Computed values

When KTaSeS [No. 186] is calculated with r2SCAN+rVV10, the enthalpy of formation is -1.22 eV/atom.
When MgPdO3 [R3c] is calculated with r2SCAN, the total magnetic moment per atom is 0.00 Bohr magnetons per atom.
We ran r2SCAN on the lithium scandium titanium boride Li2ScTiB6 [No. 187] and found that its calculated energy band gap is 0.00 eV.
When Ga3N2O2F11 [No. 14] is calculated with HSE06, the calculated energy band gap is 5.35 eV.
We ran r2SCAN on the hafnium niobium carbide HfNbC2 [No. 194] and found that its bulk modulus B0 is 272 GPa.
We ran HSE06 on Rb4KTlCd2Ga2Se8 [No. 1] and found that its calculated min. direct gap is 3.20 eV, its crystal density is 4.43 g/cc and its energy above the lowest-energy combination of other phases is -6 meV atom⁻¹.
We ran r2SCAN on calcite-type AlBO3 and found that its mean linear thermal expansion coefficient at room temperature within the full quasi-harmonic approximation (r2SCAN) is 5.4 ×10⁻⁶ K⁻¹ and its degree of cancellation of the positive thermal expansivity contribution by negative-γ phonon modes at room temperature (r2SCAN meta-GGA) is 0.00 %.
We ran r2SCANh on the scandium niobium oxide ScNb3O6 [No. 189] and found that its static dielectric constant is 14.0.
When the palladium bismuth telluride Pd3Bi5Te [No. 156] is calculated with PBEsol, the cell volume per atom is 25.5 Å3/atom.
We ran r2SCAN+rVV10 on BaSbSe2F [P21] and found that its enthalpy of formation is -1.94 eV/atom.
We ran HSEsol on wurtzite MgS [P63mc] and found that its calculated min. direct gap is 4.43 eV, its crystal density is 2.10 g/cc and its energy above the lowest-energy combination of other phases is 54 meV atom⁻¹. Experiment gives MgS (cubic, Fm-3m) a density of 2.68 g/cm³ (theoretical density).
We ran isotropic Eliashberg theory in r2SCAN on intermetallic LiLa2Mg3 [No. 166] and found that its r2SCAN-based critical temperature within the isotropic Migdal–Eliashberg formalism is 2.1 K.